| formula | symmetry | method | result |
|---|---|---|---|
| BSe | No. 166 | r2SCAN+rVV10 | vertical distance between the top and bottom atoms of a layer 3.52 angstrom; monolayer strain on release from the crystal 0.0 %; bulk interlayer spacing 7.08 angstrom; shortest interlayer contact distance d_min 4.02 angstrom |
| ordered Ba0.5Sr0.5Al | No. 63 | r2SCAN+rVV10 | vertical distance between the top and bottom atoms of a layer 4.82 angstrom; bulk interlayer spacing 8.88 angstrom; shortest interlayer contact distance d_min 4.74 angstrom |
| Ba2RuIrSi2 | P-4m2 | r2SCAN+rVV10 | vertical distance between the top and bottom atoms of a layer 5.40 angstrom; monolayer strain on release from the crystal 0.0 %; bulk interlayer spacing 9.47 angstrom; shortest interlayer contact distance d_min 4.95 angstrom |
| SrTcBr6 | No. 12 | r2SCAN+rVV10 | vertical distance between the top and bottom atoms of a layer 3.67 angstrom; bulk interlayer spacing 5.54 angstrom; shortest interlayer contact distance d_min 3.76 angstrom |